{"formula": "orthorhombic AuCuSb", "sg": "Pmm2, no. 25", "xc": "DFT-PBEsol", "E_f [eV/atom]": 0.03}